Calculated properties

compound & case & method & atoms-in-molecules (AIM) charge on W in the ground state [e] & Bader charge on W in the core-hole state, including the charge of the hole [e] \\
\hline
clean W(110) & surface W atom (bonded to H and 10 W; level with the adsorbate-free surface's top heavy atom; one of 2 alike) beside intact adsorbed HfCp(NMe2)3, θ = 0.88 nm⁻² & r2SCAN on r2SCAN+rVV10 geometries & -0.01 & -0.58 \\